Q: What does revPBE+D3(BJ) give for the (100) surface of GeSiO4 (Pmn21) (8.3 Å film)?
A: The electron affinity is 5.77 eV.

Task: estimate the HSE result for Ca2H2ClBr (P4mm).
Answer: theoretical widest gap near the Fermi level 5.260 eV and theoretical gap between filled and empty levels 5.260 eV

Q: What does GGA-PBEsol give for the (110) surface of VFe (Pm-3m) (16.1 Å film)?
A: The mean distance to the nearest neighbour is 2.415 Å, the distance between the film's outermost nuclei is 14.17 Å and the shortest distance between two atoms is 2.282 Å.

Q: What does rev-vdW-DF2 give for a neutral selenium-on-tin antisite defect (SeSn) in trigonal TiSnS₃Se (P3m1) (24-atom supercell, elemental reference states) (remark: doubtful: it includes the strain energy of another functional's geometry)?
A: The formation energy is 1.54 eV.

Task: estimate the PET-OMat-S (machine-learned potential) result for a tin-on-hafnium substitution (SnHf) in trigonal HfZr₂N₃ (P-3m1) (1/4 substitution).
Answer: substitution energy 6.08 eV

Q: What does r2SCAN+D4 give for monoclinic Cd₃ZnS₄ (Cm)?
A: The hole mass (harmonic mean over directions) is 0.428 m_e.

Task: estimate the PBE+D3(BJ) result for trigonal W₂Se₃Te (P3m1).
Answer: lattice constant a 3.332 Å and lattice constant c 13.03 Å

Task: estimate the GGA-PBEsol result for the (0 1 0) orthorhombic Ti₂AlSi₃ surface (Amm2) (slab thickness = 5.4 Å).
Answer: density of states within about 0.2 eV of the Fermi level 1.010 states/eV per atom

Task: estimate the GGA-PBEsol result for the (0 1 0) monoclinic In₂Sn surface (C2/m) (slab thickness = 5.0 Å).
Answer: surface energy 0.50 J/m2

Q: What does rev-vdW-DF2 give for a 2D form of monoclinic MoSSe (Cm) (1L nanosheet)?
A: The theoretical smallest direct gap is 1.561 eV.

Task: estimate the rigid-ion Morse (force field) result for monoclinic GeSi₃O₈ (P2/m).
Answer: bulk modulus 299 GPa

Task: estimate the GGA-PBEsol result for the (11-20) rhombohedral GaVC₂ surface (R3m) (slab thickness = 8.2 Å).
Answer: mean distance to the nearest neighbour 1.881 Å, distance between the film's outermost nuclei 6.663 Å and shortest distance between two atoms 1.772 Å

Task: estimate the HSE06@PBE result for a (11-20) film of CdZn3S4 (about 8 Å thick (on the ordered crystal's own axes), with Se for the outermost S).
Answer: ionization potential 6.87 eV

Q: What does HSE06@PBE give for a neutral silicon interstitial (Siᵢ) in monoclinic GeSi₂N₄ (P2₁/m) (28-atom host supercell) (remark: doubtful)?
A: The theoretical widest gap near the Fermi level is 1.984 eV.

Task: estimate the GGA-PBE result for a lead-on-scandium substitution (PbSc) in rhombohedral AuScO₂ (R-3m) (1/7 substitution) (remark: doubtful: it includes the strain energy of another functional's geometry).
Answer: substitution energy 7.35 eV

Task: estimate the LDA result for the (010) surface of Ti3MoCN (Imm2) (6.3 Å film).
Answer: density of states within about 0.2 eV of the Fermi level 0.666 states/eV per atom

Q: What does WC give for monoclinic AlGaAs₂ (Cm)?
A: The hole mass (harmonic mean over directions) is 0.152 m_e.

Q: What does GGA-PBE give for a tin-on-gallium substitution (SnGa) in tetragonal CuGaI₄ (I-4) (1/5 substitution)?
A: The lattice constant a is 6.671 Å, the lattice constant c is 11.59 Å, the mean distance from the doped site to its 4 nearest neighbours is 2.937 Å and the change in volume per atom is 2.995 %.

Q: What does r²SCAN give for orthorhombic FeNiB₂ (Pmn2₁)?
A: The volume is 7.7 Å³/atom.

Q: What does GGA-PBEsol give for GaAlS3 (C2/m) (remark: doubtful)?
A: The hole mass (harmonic mean over directions) is 0.454 m_e.

Task: estimate the HSE result for monoclinic YScO₃ (P2₁/m).
Answer: theoretical smallest direct gap 5.777 eV

Task: estimate the GGA-PBEsol result for a magnesium-on-aluminum substitution (MgAl) (site 3 of 3) in monoclinic GaAl₃N₄ (Pm) (1/12 substitution) (remark: doubtful).
Answer: net spin moment of the cell 0.344 μB and largest spin moment on one atom 0.051 μB

Task: estimate the HSE06@PBE result for the (10-10) surface of Mg3SSe2 (P-3m1) (9.8 Å film).
Answer: theoretical smallest direct gap 1.648 eV

Task: estimate the r2SCAN+rVV10 result for Mg3TeO6 (R-3).
Answer: formation energy -2.40 eV/atom

Task: estimate the GGA-PBE result for the (1 0 0) orthorhombic HfTiN surface (Pmn2₁) (slab thickness = 6.3 Å).
Answer: work function 3.22 eV

Experiment gives HfTiO4 (orthorhombic, Pbcn) an optical gap of 3.42 eV (film, as deposited, indirect allowed transition, XPS Hf:Ti 0.48:0.52, optical absorption).
Q: What does PBE+U give for the (100) surface of HfTiO4 (C2/m) (6.1 Å film)?
A: The theoretical band gap is 2.14 eV.

Q: What does GGA-PBE give for a (11-20) film of CrNiTe2 (about 8 Å thick, with S for the outermost Te) (remark: doubtful)?
A: The magnetic moment is 0.54 μB/atom.

Q: What does GGA-PBE give for the (10-10) trigonal PtSeTe surface (P-3m1) (slab thickness = 6.8 Å)?
A: The work function is 4.87 eV.

Task: estimate the SevenNet-0 (machine-learned potential) result for Ag2In2SeS3 (C2).
Answer: bulk modulus 47 GPa

Task: estimate the GGA-PBE result for a substitutional boron atom (BC) in cubic diamond (C) (1/32 substitution) (remark: doubtful).
Answer: net spin moment of the cell 0.260 μB and largest spin moment on one atom 0.009 μB

Q: What does r2SCAN+rVV10 give for the (1 1 0) tetragonal Rb₂ClI surface (P4/mmm) (slab thickness = 14.6 Å)?
A: The electron affinity is 1.25 eV.

Task: estimate the GGA-PBEsol result for trigonal NiAgIn₃ (P3m1).
Answer: density of states within about 0.2 eV of the Fermi level 0.287 states/eV per atom